First-principles data

* cubic InSb (110) on a monoclinic SrGa4O7 (001) substrate: r2SCAN+rVV10 shortest distance across 2.15 Å